Simulation summary

Compound; Space group; Case; Functional; Remark; Isotropic ¹⁷⁷Hf hyperfine coupling a [MHz]; Axial ¹⁷⁷Hf hyperfine coupling b (A∥ = a + 2b) [MHz]
monoclinic HfO2; P21/c; interstitial Ni, charge -1, spin 1/2, about C1 symmetry, nucleus: Hf with 7 O at 2.06 to 2.32 Å and 1 Ni at 2.56 Å, 2.56 Å from the atom with the most spin; PBEsol on HSE06 geometries; "hardly checked against measurements for such a metal; this charge is never the stable one; the orbital term is left out, and may be large; the isotropic part lacks core polarization"; 25.4; 5.16